DFT results

Within LDA, zinc blende gallium(III) nitride (+1% equibiaxial strain in (110)) is found to have a hole mass (harmonic mean over directions) of 0.348 m_e, an energy relative to the unstrained cell of 2.762 meV/atom and a mean in-plane stress, positive in tension of 4.230 GPa. Experiment gives unstrained GaN (wurtzite, P63mc) a hole mass of 0.8 m_e.